r2SCAN+rVV10 run on unsupported 13-cation-layer slab model of the (10-10) surface of α-Ga2O3 (corundum, R-3c), clean slab, indexed to a 5.0 × 5.0 × 13.4 Å bulk cell (remark: not checked against measurements) finished: average bond length in cation layer 1 from the surface (averaged over both surfaces) = 1.862 Å, average bond length in cation layer 2 from the surface (averaged over both surfaces) = 1.993 Å, average bond length in cation layer 3 from the surface (averaged over both surfaces) = 1.972 Å, average bond length in cation layer 4 from the surface (averaged over both surfaces) = 1.985 Å, average bond length in cation layer 5 from the surface (averaged over both surfaces) = 1.982 Å, average bond length in cation layer 6 from the surface (averaged over both surfaces) = 1.985 Å
r2SCAN+rVV10 run on free-standing SnO2 in the rutile structure (P42/mnm, (110) slab, thickness = 6 cation layers), p(2×1) cell, clean slab (remark: not checked against measurements) finished: average bond length in cation layer 1 from the surface (averaged over both surfaces) = 2.051 Å, average bond length in cation layer 2 from the surface (averaged over both surfaces) = 2.061 Å, average bond length in cation layer 3 from the surface (averaged over both surfaces) = 2.060 Å